DFT results

[r2SCAN+rVV10] AlNi2In [P63/mmc]: DOS within ~0.2 eV of EF = 0.421 states/eV per atom
[LDA] CSc2Se [#194], with the lattice vectors of Y2CSe: DOS within ~0.2 eV of EF = 0.094 states/eV per atom